Simulation summary

compound & space group & case & theory & remark & result \\
\hline
4-formula-unit SrTiO3 perovskite supercell with 1 La substituted for Sr and 1 Al for Ti & - & most energetically favorable configuration examined, (001) film with +1% biaxial misfit strain, symmetry P1 & LDA & not checked against measurements; for one orientation of the dopants & computed E_g 1.96 eV \\
polar orthorhombic (Pca21) ZrO2 with Ba on 6.25% of the cation sites and W on 6.25% of the cation sites & - & stress-free, one quasi-random Zr28Ba2W2O64 cell & r2SCAN & not checked against measurements; the polar phase is strongly distorted & computed E_g (counting any defect levels) 3.08 eV \\
polar orthorhombic (Pca21) ZrO2 & - & clamped to the polar phase's (111) plane at +3% biaxial strain, in its own lowest orientation & HSE06 on r²SCAN+rVV10 geometries & not checked against measurements & computed E_g 5.50 eV \\
NdLuO3 & Pnma & - & r²SCAN+rVV10 & this method missed its lab check; 4f levels left out & computed E_g 5.53 eV \\
GaSe-like AlS monolayer supported by a monolayer of polar α-phase In2Se3 & - & 2×2 on √3×√3 cells, rotated by 30°, the polar layer strained to fit, the polar layer's dipole away from GaSe-type AlS, which lies on its sixfold side & optB86b-vdW & not checked against measurements & computed E_g 0.62 eV \\
Er-substituted GaN in the rocksalt structure (Er cation-site fraction 4.17%) & - & unstressed, disorder represented by a single Ga46Er2N48 quasirandom cell & HSE06 on r²SCAN+rVV10 geometries & this method missed its lab check; 4f levels left out & computed E_g (counting any defect levels) 1.79 eV \\
In-doped wurtzite GaN with In on 25% of cation sites & - & unstressed, disorder represented by a single Ga36In12N48 quasirandom cell & HSE06 & this method missed its lab check & computed E_g (counting any defect levels) 2.36 eV \\
monoclinic (P21/c) Hf0.5Zr0.5O2 with Co on 6.25% of the cation sites and compensating vacancies on 3.12% of the O sites & - & stress-free, one quasi-random Hf15Zr15Co2O62 cell & r2SCAN & not checked against measurements & computed E_g (counting any defect levels) 2.19 eV \\
palladium tetrafluoride & Fdd2, no. 43 & - & optB88-vdW//rev-vdW-DF2 & on a k-mesh that can miss the band edges & computed E_g 0.85 eV \\
rutile TiO2 & - & (111) film at -3% biaxial strain, space group Cm & HSE06 on r²SCAN+rVV10 geometries & not checked against measurements & computed E_g 3.46 eV \\
layered hexagonal (held flat) GaN with Sc on 50% of the cation sites & - & clamped to the wurtzite phase's (0001) plane at -1% biaxial strain, one quasi-random Ga24Sc24N48 cell & HSE06 on r²SCAN+rVV10 geometries & this method missed its lab check & computed E_g (counting any defect levels) 2.60 eV \\
wurtzite GaN with Zn on 16.7% of the cation sites and Ti on 16.7% of the cation sites & - & (0001) film at +2% biaxial strain, one quasi-random Ga32Zn8Ti8N48 cell & HSE06 on r²SCAN+rVV10 geometries & this method missed its lab check & computed E_g (counting any defect levels) 2.58 eV \\
Pca2₁ HfO2 & - & (101)-oriented film under -2% epitaxial (biaxial) strain, coherent polarization switching through the tetragonal phase & HSE06 on r²SCAN+rVV10 geometries & - & computed E_g (at the transition state) 6.50 eV \\
RP-type layered perovskite Ba3Zr2O7 & - & (001) film at +2% biaxial strain, space group Cmcm & HSE06 on r²SCAN+rVV10 geometries & not checked against measurements & computed E_g 4.56 eV \\
wurtzite AlN with Zn on 12.5% of the cation sites and Zr on 12.5% of the cation sites & - & stress-free, one quasi-random Al36Zn6Zr6N48 cell, lowest unconstrained path found for polarization reversal in 48 formula units & HSE06 on r²SCAN+rVV10 geometries & - & computed E_g (at the transition state) 2.76 eV \\
SrHfO3 (perovskite) & - & P21/m film in (001) orientation, strained -1% along both in-plane directions & HSE06 on r²SCAN+rVV10 geometries & not checked against measurements & computed E_g 5.89 eV \\